{"compound": "the transition state in the aqueous cleavage of the Hf-O bond of Hf(OH)3-OZr(OH)3 (a cluster model of doped or mixed HfO2) by water", "system": "3 further explicit waters, in pure water, hydrolysis; at this point: Hf-O breaks", "method": "ωB97M-V/SMD//B3LYP-D4", "Hf-O Wiberg bond order (bond to the leaving group)": 0.09}